Calculated properties

* CuGa4La2Ni3 (P-4m2): r2SCAN meta-GGA hyperbolic spectral bandwidth Δ(ħω) 0.00 eV, mean imaginary dielectric constant ε₂ due to interband transitions at wavelengths of 800 to 2500 nm 38
* Mg6RhSn2 (P-62m): r2SCAN meta-GGA hyperbolic spectral bandwidth Δ(ħω) 0.02 eV, mean imaginary dielectric constant ε₂ due to interband transitions at wavelengths of 800 to 2500 nm 26
* Al7Ca2 (R-3m): r2SCAN meta-GGA hyperbolic spectral bandwidth Δ(ħω) 0.00 eV, mean imaginary dielectric constant ε₂ due to interband transitions at wavelengths of 800 to 2500 nm 61
* Sc3Ag (Immm): r2SCAN meta-GGA hyperbolic spectral bandwidth Δ(ħω) 0.00 eV, mean imaginary dielectric constant ε₂ due to interband transitions at wavelengths of 800 to 2500 nm 35
* In5Mg6Sr3 (Immm): r2SCAN meta-GGA hyperbolic spectral bandwidth Δ(ħω) 0.00 eV, mean imaginary dielectric constant ε₂ due to interband transitions at wavelengths of 800 to 2500 nm 33
* V2RuC (R-3m): r2SCAN meta-GGA hyperbolic spectral bandwidth Δ(ħω) 0.00 eV, mean imaginary dielectric constant ε₂ due to interband transitions at wavelengths of 800 to 2500 nm 54
* Si2Sn5Sr4 (P2/m): r2SCAN meta-GGA hyperbolic spectral bandwidth Δ(ħω) 0.00 eV, mean imaginary dielectric constant ε₂ due to interband transitions at wavelengths of 800 to 2500 nm 30
* BaRh4Sn2Sr (P-6m2): r2SCAN meta-GGA hyperbolic spectral bandwidth Δ(ħω) 0.00 eV, mean imaginary dielectric constant ε₂ due to interband transitions at wavelengths of 800 to 2500 nm 28
* Cu3Ni2Sc4 (P-3m1): r2SCAN meta-GGA hyperbolic spectral bandwidth Δ(ħω) 0.00 eV, mean imaginary dielectric constant ε₂ due to interband transitions at wavelengths of 800 to 2500 nm 43
* AlC3La3 (Pmma): r2SCAN+rVV10 hyperbolic spectral bandwidth Δ(ħω) 0.00 eV, mean imaginary dielectric constant ε₂ due to interband transitions at wavelengths of 800 to 2500 nm 18
* AlAuTb (Pnma): r2SCAN meta-GGA hyperbolic spectral bandwidth Δ(ħω) 0.00 eV, mean imaginary dielectric constant ε₂ due to interband transitions at wavelengths of 800 to 2500 nm 33
* Fe2IrZn (P4/mmm): r2SCAN meta-GGA hyperbolic spectral bandwidth Δ(ħω) 0.00 eV, mean imaginary dielectric constant ε₂ due to interband transitions at wavelengths of 800 to 2500 nm 34
* As3BaCu4 (P4/mmm): r2SCAN meta-GGA hyperbolic spectral bandwidth Δ(ħω) 0.00 eV, mean imaginary dielectric constant ε₂ due to interband transitions at wavelengths of 800 to 2500 nm 19
* MnPd5Sn (P4/mmm): r2SCAN meta-GGA hyperbolic spectral bandwidth Δ(ħω) 0.00 eV, mean imaginary dielectric constant ε₂ due to interband transitions at wavelengths of 800 to 2500 nm 22
* YPd4ZnAl2 (R-3m): r2SCAN meta-GGA hyperbolic spectral bandwidth Δ(ħω) 0.00 eV, mean imaginary dielectric constant ε₂ due to interband transitions at wavelengths of 800 to 2500 nm 43
* Al4CuNi5 (P4/mmm): r2SCAN meta-GGA hyperbolic spectral bandwidth Δ(ħω) 0.00 eV, mean imaginary dielectric constant ε₂ due to interband transitions at wavelengths of 800 to 2500 nm 22